First-principles data

[rev-vdW-DF2] CH2OH* dissociation to CH2* + OH* on RuAl(100)-Al (remark: this method missed its lab check): activation energy (Ea) relative to the adsorbed reactant state = 0.60 eV
[RPBE//rev-vdW-DF2] Al(CH3)2Cl_ad → Al(CH3)Cl_ad + CH3_ad on CuAl2(001) (θ phase, Al-terminated, 6.8 preadsorbed CH3/nm²), 1.46 nm² cell (remark: the surface itself rearranges; the layer rearranges into a higher form than its reference, and a lower one may exist; the reactant is unbound in this method, so this means little): activation energy (Ea) relative to the adsorbed reactant state = 2.56 eV
[rev-vdW-DF2] surface reaction NH2N(ads) → NH2(ads) + N(ads) on TiN(100) with mixed N/Ti termination (remark: this method missed its lab check): activation energy (Ea) relative to the adsorbed reactant state = 1.00 eV
[r²SCAN+rVV10//rev-vdW-DF2] bond scission of adsorbed CH3C(CH3)C(CH3)CH3 that gives CH3C(CH2)C(CH3)CH3* and H* on ruthenium (10-11) (remark: the same calculation in rev-vdW-DF2 missed its lab check): activation energy (Ea) relative to the adsorbed reactant state = 0.20 eV, TS energy vs. gas-phase reactant = -1.63 eV
[RPBE//rev-vdW-DF2] the reaction SiFN(CH3)2* → N(CH3)2* + SiF* on Si-terminated Mo3Si(110): activation energy (Ea) relative to the adsorbed reactant state = 0.68 eV
[rev-vdW-DF2] CH2CHC* → CHCHC* + H* on Si-terminated HfSi(210) (b < c < a) (remark: this method missed its lab check): activation energy (Ea) relative to the adsorbed reactant state = 1.02 eV
[optB88-vdW//rev-vdW-DF2] scission of surface-bound Mo(PF)F2 into surface-bound MoF2 and PF on Mo(110) (remark: the same calculation in rev-vdW-DF2 missed its lab check): activation energy (Ea) relative to the adsorbed reactant state = 0.38 eV
[optB88-vdW//rev-vdW-DF2] the reaction SiF2I2* → SiF2I* + I* on Si-terminated CoSi2(111) (remark: the same calculation in rev-vdW-DF2 missed its lab check): activation energy (Ea) relative to the adsorbed reactant state = 0.50 eV, TS energy vs. gas-phase reactant = -0.09 eV
[RPBE//rev-vdW-DF2] reaction CH3C(CH2)CH2* → tmm* + H* on N-terminated ε-TaN(10-11), tmm: trimethylenemethane: activation energy (Ea) relative to the adsorbed reactant state = 0.67 eV
[RPBE//rev-vdW-DF2] reaction Rh(MeCp)* → Rh* + (MeCp)* on Rh(111) (remark: DFT didn't follow the whole path): activation energy (Ea) relative to the adsorbed reactant state = 1.64 eV
[RPBE//rev-vdW-DF2] scission of surface-bound SiCl(CH3)3 into surface-bound SiCl(CH3)2 and CH3 on Ir(111) (remark: a lower path, on which other bonds change too, may exist; the reactant is unbound in this method, so this means little): activation energy (Ea) relative to the adsorbed reactant state = 1.53 eV
[optB88-vdW//rev-vdW-DF2] decomposition of SiH4* to SiH3* and H* on the Sc/Si-terminated (010) surface of ScSi indexed with c < a < b (remark: the same calculation in rev-vdW-DF2 missed its lab check): activation energy (Ea) relative to the adsorbed reactant state = 0.30 eV, TS energy vs. gas-phase reactant = -0.81 eV